## rutile-type TiO2 with 2 substitutional Al on the Ti sublattice and 1 vacancy on the O sublattice per 16-formula-unit cell, lowest arrangement found, (101) film strained 50% of the way to the lattice of MoO2, space group P1, the ideal rutile cell's axes, single domain at 0 K and fixed strain
DFT (LDA) results
remark: the same calculation in r2SCAN+rVV10 missed its lab check; the rutile cell can't hold a distortion that may lower it; for one orientation of the dopants; the cell is polar, so this may be a frozen ferroelectric's response; undoped rutile TiO2 comes out much too soft
average static dielectric constant: 137
out-of-plane static κ: 182
static relative permittivity along the a axis: 89.5
static dielectric constant along b: 108
static permittivity parallel to the c axis: 212

## polar orthorhombic (Pca21) Hf0.5Zr0.5O2 with C on 12.5% of the cation sites, zero external stress, random alloy modelled by one Hf14Zr14C4O64 SQS
r²SCAN+rVV10 results
remark: linear only in small fields
average clamped static dielectric constant: 22.0
clamped static relative permittivity along a (long axis): 17.9
clamped static relative permittivity along b: 21.1
clamped static relative permittivity along the polar axis c: 27.0

## orthorhombic Pca2₁ ZrO2, (101) growth plane, +2% biaxial strain
DFT (LDA) results
remark: not checked against measurements
average clamped static dielectric constant: 27.0
through-thickness static dielectric constant at fixed strain: 24.6
one third of the trace of the optical dielectric tensor: 5.51
clamped static relative permittivity along a (long axis): 22.2
clamped static relative permittivity along b: 30.6
clamped static relative permittivity along the polar axis c: 28.2

## monoclinic ZrO2, space group P21/c, with Lu on 3.12% and Nb on 3.12% of cation sites, zero external stress, random alloy modelled by one Zr30LuNbO64 SQS
r²SCAN+rVV10 results
average clamped static dielectric constant: 20.1
ε_min^S (static, smallest principal value): 16.2
middle eigenvalue of the static dielectric tensor at fixed strain: 21.2
largest principal static dielectric constant at fixed strain: 22.9

## polar orthorhombic (Pca21) HfO2 with Ce on 18.8% of the cation sites, zero external stress, random alloy modelled by one Hf26Ce6O64 SQS
DFT (r2SCAN) results
average clamped static dielectric constant: 26.0
clamped static relative permittivity along a (long axis): 22.4
clamped static relative permittivity along b: 27.1
clamped static relative permittivity along the polar axis c: 28.5

## perovskite compound GdScO3, epitaxial (001) film at +2% misfit strain, P21/m symmetry, a_pc ≤ b_pc, single-domain state at 0 K, strain held fixed
DFT (LDA) results
remark: not checked against measurements
average static dielectric constant: 25.9
out-of-plane static κ: 21.2
static relative permittivity along the a axis: 26.8
static dielectric constant along b: 29.8
static permittivity parallel to the c axis: 21.1

## ZrO2 in the monoclinic P21/c phase with cation-site fractions of 6.25% Al and 3.12% Ge and a compensating O-site vacancy fraction of 1.56%, zero external stress, random alloy modelled by one Zr29Al2GeO63 SQS
DFT (LDA) results
average clamped static dielectric constant: 19.0
ε_min^S (static, smallest principal value): 16.6
middle eigenvalue of the static dielectric tensor at fixed strain: 19.4
largest principal static dielectric constant at fixed strain: 21.1

## orthorhombic (oIII, Pca2_1) HfO2 with 3.12% of its oxygen sites left vacant without charge compensation, (001) film, biaxial misfit strain +2%, Hf32O62 computational cell
DFT (LDA) results
remark: not checked against measurements
average clamped static dielectric constant: 23.3
through-thickness static dielectric constant at fixed strain: 22.4
one third of the trace of the optical dielectric tensor: 5.61
clamped static relative permittivity along a (long axis): 21.1
clamped static relative permittivity along b: 26.4
clamped static relative permittivity along the polar axis c: 22.4

## tetragonal (P42/nmc) HfO2 with Si on 6.25% of the cation sites, clamped to the polar phase's (001) plane at +1% biaxial strain, in its own lowest orientation, one quasi-random Hf30Si2O64 cell
DFT (LDA) results
remark: the same calculation in r2SCAN+rVV10 missed its lab check; the tetragonal cell is distorted, and is tetragonal only on average
average clamped static dielectric constant: 25.6
ε_⊥ at constant strain (4-fold axis in-plane): 28.7
ε_min^S (static, smallest principal value): 18.7
middle eigenvalue of the static dielectric tensor at fixed strain: 26.7
largest principal static dielectric constant at fixed strain: 31.5

## Ta,N-codoped t-HfO2 (P42/nmc) with 6.25% Ta on the cation sublattice and 3.12% N on the anion sublattice, zero external stress, random alloy modelled by one Hf30Ta2O62N2 SQS
hybrid DFT (HSE06) results
remark: the same calculation in r2SCAN+rVV10 missed its lab check; the tetragonal cell is distorted, and is tetragonal only on average
average clamped static dielectric constant: 27.5
ε_min^S (static, smallest principal value): 17.7
middle eigenvalue of the static dielectric tensor at fixed strain: 24.4
largest principal static dielectric constant at fixed strain: 40.3

## (Al, Ta)-codoped t-HfO2 (P42/nmc) with dopants on 6.25% and 6.25% of cation sites, respectively, ε_xx = ε_yy = 0% referred to the polar phase's (001) plane, this phase's own lowest-energy orientation, one SQS realization, Hf28Al2Ta2O64
DFT-PBEsol results
remark: the same calculation in r2SCAN+rVV10 missed its lab check; the tetragonal cell is distorted, and is tetragonal only on average
average clamped static dielectric constant: 24.1
ε_⊥ at constant strain (4-fold axis in-plane): 28.8
ε_min^S (static, smallest principal value): 17.1
middle eigenvalue of the static dielectric tensor at fixed strain: 26.3
largest principal static dielectric constant at fixed strain: 29.0

## oxygen-deficient, aluminum-doped HfO2 in the polar Pca21 structure (compensating vacancies on 3.12% of O sites, dopants on 12.5% of cation sites and filling adjacent cation layers one by one along the c axis), Hf28Al4O62 supercell, zero stress
DFT-PBEsol results
average clamped static dielectric constant: 22.9
clamped static relative permittivity along a (long axis): 19.7
clamped static relative permittivity along b: 25.1
clamped static relative permittivity along the polar axis c: 23.9

## Fe-doped polar orthorhombic Hf0.5Zr0.5O2 (Pca2₁) with Fe on 12.5% of cation sites and charge-compensating vacancies on 3.12% of O sites, zero external stress, random alloy modelled by one Hf14Zr14Fe4O62 SQS
r²SCAN+rVV10 results
average clamped static dielectric constant: 24.9
clamped static relative permittivity along a (long axis): 21.0
clamped static relative permittivity along b: 24.8
clamped static relative permittivity along the polar axis c: 29.0

## Nb,N-codoped t-ZrO2 (P42/nmc) with 6.25% Nb on the cation sublattice and 3.12% N on the anion sublattice, zero external stress, random alloy modelled by one Zr30Nb2O62N2 SQS
hybrid DFT (HSE06) results
remark: the same calculation in r2SCAN+rVV10 missed its lab check
average clamped static dielectric constant: 49.2
ε_min^S (static, smallest principal value): 19.1
middle eigenvalue of the static dielectric tensor at fixed strain: 60.3
largest principal static dielectric constant at fixed strain: 68.1

## tetragonal (P42/nmc) HfO2 with La on 6.25% of the cation sites and Ta on 6.25% of the cation sites, stress-free, one quasi-random Hf28La2Ta2O64 cell
DFT (LDA) results
remark: the same calculation in r2SCAN+rVV10 missed its lab check; the tetragonal cell is distorted, and is tetragonal only on average
average clamped static dielectric constant: 40.1
ε_min^S (static, smallest principal value): 21.8
middle eigenvalue of the static dielectric tensor at fixed strain: 37.5
largest principal static dielectric constant at fixed strain: 61.1

## t-phase ZrO2 (P42/nmc) with 6.25% In (cation-site basis) and 1.56% compensating O vacancies (O-site basis), ε_xx = ε_yy = -2% referred to the polar phase's (001) plane, this phase's own lowest-energy orientation, one SQS realization, Zr30In2O63
DFT (r2SCAN) results
remark: the same calculation in r2SCAN+rVV10 missed its lab check
average clamped static dielectric constant: 41.4
ε_⊥ at constant strain (4-fold axis in-plane): 57.4
ε_min^S (static, smallest principal value): 19.1
middle eigenvalue of the static dielectric tensor at fixed strain: 47.0
largest principal static dielectric constant at fixed strain: 58.1